Task: estimate the PET-OMat-S+D3(BJ) (machine-learned potential) result for Sr3CaS2Cl4 (space group Pm).
Answer: average volume per atom 28.3 Å^3/atom